Calculated properties

| crystal | space group | functional | double refraction | n | experimental value |
|---|---|---|---|---|---|
| Nd2Zr3O9 | P-1 | r²SCAN, of the electrons alone, at long wavelengths | 0.033 | 2.147 | - |
| Sr4Hf3Si(BO3)8 | R-3 | r²SCAN, of the electrons alone, at long wavelengths | 0.119 | 1.758 | - |
| PbLa4Ti4O15 | P-3c1 | r²SCAN, of the electrons alone, at long wavelengths | 0.148 | 2.422 | - |
| gadolinium titanate (Gd2Ti2O7) | Fd-3m | HSE06, on the structure from r²SCAN, of the electrons alone, at long wavelengths | 0.000 | 2.233 | Gd2Ti2O7 (Fd-3m): refractive index 2.34 (film, approximate) |
| LaOBr | P4/nmm | r²SCAN, of the electrons alone, at long wavelengths | 0.075 | 2.073 | LaOBr (tetragonal, P4/nmm): refractive index 2 (Tb- or Tm-doped phosphor) |
| ordered W0.5Mo0.5O3 | P21/c | r²SCAN, of the electrons alone, at long wavelengths | 0.424 | 2.333 | - |
| LiScTi2O6 | R-3 | PBE0, of the electrons alone, at long wavelengths | 0.522 | 1.983 | - |
| LiMg2TaN3F | Amm2 | r²SCAN, of the electrons alone, at long wavelengths | 0.160 | 2.601 | - |
| BaZnSnS4 | Ama2 | r²SCAN, of the electrons alone, at long wavelengths | 0.192 | 2.213 | - |
| ZnGa2SiAs4 | I-42m | r²SCANh, of the electrons alone, at long wavelengths | 0.014 | 3.235 | - |
| CaGa4O7 | C2/c | r²SCANh, of the electrons alone, at long wavelengths | 0.040 | 1.740 | - |
| wolframite InTaO4 | P2/c | HSE06, of the electrons alone, at long wavelengths | 0.075 | 2.058 | - |
| β′-molybdic anhydride | P21/c | r²SCAN, of the electrons alone, at long wavelengths | 0.503 | 2.341 | MoO3 (Pnma): refractive index 2.3 |
| TiSnO3 | R3m | HSE06, of the electrons alone, at long wavelengths | 0.254 | 2.481 | - |
| Ca2Mg2(CN2)N2 | P63/mmc | HSE06, of the electrons alone, at long wavelengths | 0.219 | 2.025 | - |
| barium tellurite (BaTeO3) | R3c | r²SCAN, of the electrons alone, at long wavelengths | 0.118 | 2.008 | - |